Simulation summary

Calculations on V_O with added F near the a-HfO2/a-SiO2 interface (2.0 Å deep in a-HfO2, measured from interface 1) with HISS (remark: one site in one model; not checked against measurements) yield a binding energy (positive if bound) relative to a free F atom (Fermi level at the CBM of amorphous HfO2) of 3.49 eV.